Calculated properties

Calculations on La2Pt3InSi4 (P-4m2) with r2SCAN meta-GGA yield a bulk modulus of 134 GPa.
Calculations on VZn (Cmme) with r2SCAN meta-GGA yield a bulk modulus of 145 GPa.
Calculations on ordered LaMg0.5Zn1.5Al2 (P-4m2) with r2SCAN meta-GGA yield a bulk modulus of 71 GPa.
Calculations on SrPdAgGa2 (P4/nmm) with r2SCAN meta-GGA yield a bulk modulus of 68 GPa.
Calculations on Pt2CuB (Cmcm) with r2SCAN meta-GGA yield a bulk modulus of 234 GPa.
With r2SCAN meta-GGA, we obtain for Ti10CuSb5 (I422) a bulk modulus of 128 GPa.
Calculations on BaMg2Cu (Cmcm) with r2SCAN meta-GGA yield a bulk modulus of 27 GPa.
With r2SCAN meta-GGA, we obtain for TaRhAl2 (P4/mmm) a bulk modulus of 187 GPa.
With r2SCAN+rVV10, we obtain for HgCdSe2 (Pmn21) a bulk modulus of 54 GPa.
Calculations on Ba5Mg4Ag4 (I4/m) with r2SCAN meta-GGA yield a bulk modulus of 25 GPa.
With r2SCAN meta-GGA, we obtain for Ca2FeN2 (C2/m) a bulk modulus of 80 GPa.
With r2SCAN meta-GGA, we obtain for PrGa (Cmcm) a bulk modulus of 56 GPa.
With r2SCAN meta-GGA, we obtain for La4IrGe2 (C2/m) a bulk modulus of 60 GPa.
With r2SCAN+rVV10, we obtain for LaGa2Bi (P4/mmm) a bulk modulus of 60 GPa.
With r2SCAN meta-GGA, we obtain for Mg3PN (P4/mbm) a bulk modulus of 99 GPa.
With r2SCAN+rVV10, we obtain for TlCdCl3 (Pnma) a bulk modulus of 30 GPa.